First-principles data

Formula & Symmetry & System & Functional & Remark & Result \\
\hline
Sc2Mo3O12 & Pbcn & C on O's site, site 8d at 0.17 0.36 0.2, in the growth that favours it most & r2SCAN with HSE06 band edges & further charges may be stable & formation energy for E_F in the middle of the band gap 4.08 eV \\
Ba2YFe3O8 & P4/mmm, #123 & (101) surface, top layer half a layer of O, then O and BaFe, from the bulk band edges & HSE06 & - & electron affinity χ 2.06 eV \\